[DFT-r2SCAN] tetragonal MgSr2Ba (space group P4/mmm, no. 123): bulk resistivity at room temperature = 49.3 μΩ·cm
[SevenNet-0 (machine-learned potential)] tetragonal TiFe4Si3 (space group P4/mmm, no. 123): E_f = -0.63 eV per atom
[DFT-PBEsol] tetragonal AlMg2NaSe4 (space group I-42m, no. 121), using the NaMg2AlS4 cell parameters: computed VBM–CBM gap = 2.92 eV
[BEEF-vdW] orthorhombic WCrV (space group Fmm2, no. 42): electronic DOS in a window of about ±0.4 eV centered on the Fermi energy = 0.625 states/eV per atom, excess enthalpy over a mechanical mixture of I4/mmm V2W and I4/mmm Cr2W = -70.11 meV per atom